crystal  space group  case  theory  remark  result
TlOsO₃  R3̄  (112̄0)-oriented surface, 5.4 Å thin film  r2SCAN meta-GGA  -  IP 3.5 eV
InBiSe₃  Pnma  (010)-oriented surface, 8.2 Å thin film  HSE06 hybrid DFT  -  EA 4.1 eV
LaZnNiGe2  I-4m2  (100) surface, 4.1 Å film  DFT (PBEsol)  -  density of states N(E) averaged over approximately EF ± 0.2 eV 0.422 states/eV per atom
CrCa₃N₃  Cmcm  (001)-oriented surface, 12.5 Å thin film  r²SCAN+rVV10  -  largest local spin magnetic moment μ_spin 0.781 μB
delafossite AlCuO₂  R3̄m  (112̄0)-oriented surface, 5.7 Å thin film  DFT (PBEsol)  -  EA 3.2 eV
SnZrScC  P6₃mc  (101̄0)-oriented surface, 11.6 Å thin film  r²SCAN+SOC  -  calculated energy gap 0.0 eV
Ag₃Co₅  P1  Au incorporated on the Ag sublattice (Au_Ag) (next to 6 Ag and 6 Co), site fraction 1/12  DFT (PBEsol)  -  density of states N(E) averaged over approximately EF ± 0.4 eV 1.111 states/eV per atom; spin polarization P close to the Fermi level -72.01 %; net magnetic moment of the simulation cell (spin only) 33.78 μB; largest local spin magnetic moment μ_spin 1.756 μB
NiPt₄Co₄  I4/mmm  -  r2SCAN meta-GGA  doubtful: it includes the strain energy of another functional's geometry  ΔHf -0.1 eV/atom
Zn₂Sr  -  (101̄1)-oriented film, around 14 angstroms thick, outermost strontium swapped out for calcium  HISS  -  calculated energy gap 0.0 eV
MnAgSe₂  R3m  (112̄0)-oriented surface, 7.3 Å thin film  HISS  not the ground state; doubtful: this k-mesh is coarse for a metal  IP 5.7 eV
BiIn₆Ag  P4/mmm  -  HSE06 hybrid DFT  -  calculated energy gap 0.0 eV
Au₄PdIr₃La₈  R3̄m  -  r²SCAN+SOC  -  density of states N(E) averaged over approximately EF ± 0.4 eV 0.564 states/eV per atom
MgLaCuZn  F-43m  (110) surface, 7.3 Å film  HISS  -  density of states N(E) averaged over approximately EF ± 0.2 eV 0.682 states/eV per atom
Tl₂Na₃Br₅  C2/m  (100)-oriented surface, 18.9 Å thin film  DFT-LDA  -  IP 6.3 eV
WNb₂TaC₄  R3m  (112̄0)-oriented surface, 6.3 Å thin film  r²SCAN+SOC  doubtful: it includes the strain energy of another functional's geometry  specific surface energy 3.0 J/m2
Nb₂Hf₂CN₃  P4/mmm  neutral Nb-on-Hf antisite (Nb_Hf) (next to 2 C and 4 N), 32-atom supercell  GAM  -  density of states N(E) averaged over approximately EF ± 0.4 eV 0.407 states/eV per atom
LiVSe2  R3m  (11-20) surface, 6.7 Å film  HSE06 hybrid DFT  -  IP 5.6 eV
SnCu₂Br₆  -  neutral Br monovacancy (V_Br) in a sheet, 36-atom supercell  HISS  -  IP 6.7 eV
Ba5Mg4Ga  -  (110) film, about 9 Å thick ({110} on the underlying cubic axes)  HSEsol  -  density of states N(E) averaged over approximately EF ± 0.2 eV 0.843 states/eV per atom
TaTi₃  Imm2  (100)-oriented surface, 4.2 Å thin film  SOGGA  -  density of states N(E) averaged over approximately EF ± 0.2 eV 1.537 states/eV per atom
YAgSe2  P2/m  -  DFT (PBEsol)  -  hole effective mass (harmonic mean over directions) 0.306 m₀; G_VRH 20.05 GPa; Hill-averaged Young's modulus 53.32 GPa; maximum phonon frequency at Γ (simulation cell) 206.4 1/cm; polycrystalline Poisson's ratio ν (Hill average) 0.330; polycrystalline longitudinal elastic wave velocity vl 3.669 km s⁻¹
Nb₂Ti₂C₃  C2/m  -  r2SCAN meta-GGA  -  minimum interatomic distance 2.115 angstrom
PdPt₆Mg  Fm3̄m  neutral Pt monovacancy (V_Pt), 32-atom supercell  HSE06 hybrid DFT  -  density of states N(E) averaged over approximately EF ± 0.4 eV 0.750 states/eV per atom
Ga4PBiSb2  P-42m  -  rMS-RPBEl  -  volume 28 Å^3/atom